{"compound": "InBN2(110) surface", "space_group": "#122", "system": "film thickness 4.8 Å", "method": "HSEsol", "electron affinity [eV]": 3.79}
{"compound": "La8AgGa2", "space_group": "#2", "method": "HSE06", "N(E) within ~0.4 eV of E_F [states/eV per atom]": 0.808}
{"compound": "Ba4PBiO", "space_group": "I4mm", "system": "neutral Bi-on-P antisite, 35-atom cell, from the pure elements", "method": "MACE-MPA-0 (machine-learned potential)", "formation energy [eV]": 0.05}
{"compound": "CsVSSe2", "space_group": "P-1", "method": "SOGGA", "remark": "doubtful: it includes the strain energy of another functional's geometry", "enthalpy of formation [eV per atom]": -0.89}
{"compound": "V2WCr3", "space_group": "Cmmm", "method": "MACE-MPA-0 (machine-learned potential)", "Hill shear modulus [GPa]": 110.3, "E_Hill [GPa]": 293.9, "ν (Hill average)": 0.332, "longitudinal sound velocity v_l (polycrystalline) [km s⁻¹]": 6.848, "transverse acoustic velocity v_T in polycrystalline form [km s⁻¹]": 3.434, "Debye temperature from elastic wave velocities [K]": 486.8}
{"compound": "MgTl2Cl4(110) surface", "space_group": "#12", "system": "film thickness 10.8 Å", "method": "PET-MAD-S 1.6 (machine-learned potential)", "specific surface energy [J/m^2]": 0.20}
{"compound": "BiCrS3", "space_group": "#2", "system": "substitutional Ti impurity at the Bi site, 1-in-6 replacement", "method": "r²SCAN+rVV10", "a [angstrom]": 3.667, "lattice parameter b [angstrom]": 6.495, "lattice constant c [angstrom]": 8.968, "average distance from the impurity site to the 3 nearest atoms [angstrom]": 2.408, "relative variation of the volume per atom [%]": -2.519}
{"compound": "MgHg2Zn2S5", "space_group": "#160", "system": "neutral antisite Mg on the Zn sublattice (site 2 of 2), vs. pure elements, 30 atoms/cell", "method": "PBEsol", "formation energy [eV]": -1.29}
{"compound": "InAl2N3", "space_group": "#31", "method": "PET-MAD-S 1.6+D3(BJ) (machine-learned potential)", "mean atomic volume [Å³ per atom]": 11.9}
{"compound": "SrMnF6", "space_group": "#166", "method": "PBEsol+U", "magnetic moment [μ_B/atom]": 0.38}
{"compound": "CoNi7Si2Ge2", "space_group": "#6", "system": "substitutional Al impurity at the Ni site (next to 1 Co, 1 Ge, 7 Ni and 4 Si), 1-in-14 replacement", "method": "LDA", "N(E) within ~0.4 eV of E_F [states/eV per atom]": 0.472}
{"compound": "TiNb2Mo3(010) surface", "space_group": "#35", "system": "film thickness 9.0 Å", "method": "MS-B86bl", "N(E) within ~0.2 eV of E_F [states/eV per atom]": 1.164}
{"compound": "Hf2GeAs3", "space_group": "#115", "system": "neutral Hf vacancy, vs. pure elements, 24 atoms/cell", "method": "OFR2", "remark": "doubtful: it includes the strain energy of another functional's geometry", "formation energy [eV]": 4.61}
{"compound": "IrSnSe(001) surface", "space_group": "#14", "system": "film thickness 8.9 Å", "method": "N12-SX", "computed E_gap [eV]": 0.00}
{"compound": "MnCo2Ni4", "space_group": "#8", "method": "PBEsol+DMFT", "maximum PM-phase persistent d-shell moment [μB]": 2.836, "maximum instantaneous local moment of a d shell [μB]": 3.192}
{"compound": "Mo3Co2PtAl2", "space_group": "#6", "system": "neutral Al vacancy (12-fold site), 32-atom simulation cell", "method": "HSE03", "N(E) within ~0.4 eV of E_F [states/eV per atom]": 0.442, "spin polarisation in the vicinity of the Fermi level [%]": 2.30, "M_tot per cell [μB]": 16.47, "maximum local spin moment [μB]": 2.144}
{"compound": "ScURe4", "space_group": "#186", "method": "PBEsol", "N(E) within ~0.4 eV of E_F [states/eV per atom]": 1.616, "spin polarisation in the vicinity of the Fermi level [%]": 21.77, "maximum local spin moment [μB]": 1.010}
{"compound": "AuAg4Ga", "space_group": "Amm2", "system": "Sn substituting for Ga, 1 in 6", "method": "r²SCAN+SOC", "N(E) within ~0.4 eV of E_F [states/eV per atom]": 0.264}
{"compound": "CdIn2O4", "space_group": "#141", "system": "substitutional Ag impurity at the Cd site, 1-in-4 replacement", "method": "Hartree-Fock", "remark": "doubtful: the run may have ended in a false, metastable or unconverged electronic or spin state", "computed largest spacing between adjacent energy levels near the Fermi level [eV]": 3.219, "computed highest occupied to lowest unoccupied eigenvalue gap [eV]": 0.000}
{"compound": "Si2Te2I", "space_group": "P-1", "system": "sheet, 4 layers", "method": "r²SCAN+D3(BJ)", "energy of cleavage [J/m^2]": 0.20}
{"compound": "CrGaAl2", "space_group": "I4/mmm", "method": "r2SCAN", "N(E) within ~0.4 eV of E_F [states/eV per atom]": 0.267, "maximum local spin moment [μB]": 2.803}
{"compound": "IrSbP", "space_group": "#14", "method": "HSE06", "computed direct band gap [eV]": 1.464, "directionally averaged hole effective mass (harmonic mean) [m₀]": 0.335}
{"compound": "UBi2O6(11-20) surface", "space_group": "#164", "system": "film thickness 7.8 Å", "method": "HSE06", "specific surface energy [J/m^2]": 0.40}
{"compound": "In2GaP2Sb", "space_group": "#119", "method": "HISS", "computed direct band gap [eV]": 1.086}
{"compound": "Cu2ZnPbS4", "space_group": "Pmn21", "method": "WC", "mean atomic volume [Å³ per atom]": 20.5}
{"compound": "VCoSi", "space_group": "#62", "method": "TPSS", "N(E) within ~0.4 eV of E_F [states/eV per atom]": 0.706}
{"compound": "Ga3B2As5", "space_group": "Imm2", "system": "neutral As vacancy (next to 2 B and 2 Ga), 50-atom cell", "method": "r²SCAN+rVV10", "M_tot per cell [μB]": 1, "maximum local spin moment [μB]": 0.256}
{"compound": "Ba2CaAu", "space_group": "#160", "system": "neutral Ba vacancy (12-fold site), 28-atom simulation cell", "method": "PBEsol", "N(E) within ~0.4 eV of E_F [states/eV per atom]": 1.090}
{"compound": "Ti4AlC2S", "space_group": "#187", "system": "neutral Ti vacancy (site 1 of 2), vs. pure elements, 32 atoms/cell", "method": "r2SCAN", "formation energy [eV]": 4.82}
{"compound": "Sr3Mg2", "space_group": "P4/mbm", "system": "Ba substituting for Sr (4-fold site), 1 in 18", "method": "HSEsol", "N(E) within ~0.4 eV of E_F [states/eV per atom]": 0.829}
{"compound": "Y4SbBi3", "space_group": "#13", "system": "substitutional Se impurity at the Bi site (site 3 of 3), 1-in-12 replacement", "method": "HSE12s", "remark": "doubtful", "N(E) within ~0.4 eV of E_F [states/eV per atom]": 0.147}
{"compound": "Pb6SeS5", "space_group": "P-62m", "method": "r2SCAN", "density ρ [g/cm3]": 7.470, "mean nearest-neighbour (NN) spacing [angstrom]": 3.007, "a [angstrom]": 7.185, "lattice constant c [angstrom]": 7.371, "mean nearest-neighbour (NN) distance of sulfur for a coordination number of 6 [angstrom]": 3.013, "mean nearest-neighbour (NN) distance of selenium for a coordination number of 6 [angstrom]": 3.071}